With r²SCAN, we obtain for α-Zn2V2O7 (C2/c) a mass per unit volume of 3.95 g/cm^3, an energy relative to the most stable decomposition products of -20 meV atom⁻¹ and a cohesive energy of the solid of 5.17 eV/atom.